Calculated properties

DFT-PBEsol predicts that γ′-Ni3Al [Pm-3m] has a net magnetic moment μ of 0.2 μB per atom. In the lab, Ni3Al (Pm-3m) shows a saturation moment per atom of 0.0575 μB (L12).

DFT (r2SCAN) gives rhombohedral Ba6Sr2Pt3P3 [R3] a net magnetic moment μ of 0.0 μB per atom.

DFT (r2SCAN) predicts that trigonal PdBi2 [P-3m1] has a net magnetic moment μ of 0.0 μB per atom.

DFT (r2SCAN) predicts that orthorhombic RaBaH4 [Pmc21] has a net magnetic moment μ of 0.0 μB per atom.

r²SCAN+rVV10 gives hexagonal Y3Ni2Rh2I [P-6m2] (remark: the magnetic order is undecided) a net magnetic moment μ of 0.0 μB per atom.

DFT (r2SCAN) gives trigonal SrZn2As2 [P-3m1] a net magnetic moment μ of 0.0 μB per atom.

r²SCAN+U predicts that triclinic TlMnSbO5 [P1] has a net magnetic moment μ of 0.0 μB per atom.

DFT (r2SCAN) predicts that cubic TiP2O7 [Pa-3] has a net magnetic moment μ of 0.0 μB per atom.